Simulation summary

The neutral H interstitial in rhombohedral InAlO3 in R3 (periodic cell with 40 atoms) was studied in hybrid DFT (HSE06), where its calculated widest DOS gap near the Fermi level E_F equals 3.850 eV and its calculated E_gap (HOMO-LUMO) equals 0.000 eV. Within DD-RSH-CAM, wurtzite AlN in P63mc is found to have a calculated widest DOS gap near the Fermi level E_F of 6.670 eV and a calculated E_gap (HOMO-LUMO) of 6.670 eV. Experimentally, it has a band gap of 6.28 eV (wurtzite, 300 K). Within HSE06+D3(BJ), W incorporated on the Si sublattice in orthorhombic SiSe2 (1 out of 16) (remark: doubtful) is found to have a calculated widest DOS gap near the Fermi level E_F of 1.434 eV. When undoped SiSe2 (phase not stated) is measured, the band gap is 2.4 eV. A neutral Cd-on-Mg antisite defect (site 2 of 3) in monoclinic Mg3Cd3S5Se in Pm (periodic cell with 24 atoms) was studied in r²SCAN50, where its calculated widest DOS gap near the Fermi level E_F equals 4.972 eV and its calculated E_gap (HOMO-LUMO) equals 4.972 eV. Within DFT (r2SCAN), Sb substituting for Ge in HfGeO4 in P-421m (1 in 4) is found to have a calculated widest DOS gap near the Fermi level E_F of 2.205 eV and a calculated E_gap (HOMO-LUMO) of 0.000 eV. monoclinic SrRuP2O8 in C2/m was studied in SCAN0 (remark: doubtful), where its calculated widest DOS gap near the Fermi level E_F equals 3.316 eV. Within HSE06+SOC, monoclinic GeGa4Se7 in Pc is found to have a calculated widest DOS gap near the Fermi level E_F of 2.488 eV and a calculated E_gap (HOMO-LUMO) of 2.488 eV. monoclinic Si6Ge5Sn in Pm was studied in hybrid DFT (HSE06), where its calculated widest DOS gap near the Fermi level E_F equals 0.878 eV and its calculated E_gap (HOMO-LUMO) equals 0.878 eV. A neutral P-on-As antisite defect (site 2 of 3) in monoclinic Ga8P3As5 in P2 (periodic cell with 32 atoms) was studied in hybrid DFT (HSE06), where its calculated widest DOS gap near the Fermi level E_F equals 1.886 eV and its calculated E_gap (HOMO-LUMO) equals 1.886 eV. Within hybrid DFT (HSE06), O substituting for N (next to 1 Si) in HfGe4SiN8 in R3m (1 in 32) is found to have a calculated widest DOS gap near the Fermi level E_F of 2.517 eV and a calculated E_gap (HOMO-LUMO) of 0.000 eV. trigonal HfSi2C3 in P3m1 was studied in HSE12s, where its calculated widest DOS gap near the Fermi level E_F equals 1.650 eV and its calculated E_gap (HOMO-LUMO) equals 1.650 eV. Within HSE12s, Cd3Hg3SeTe5 in P3m1 is found to have a calculated widest DOS gap near the Fermi level E_F of 0.367 eV and a calculated E_gap (HOMO-LUMO) of 0.367 eV.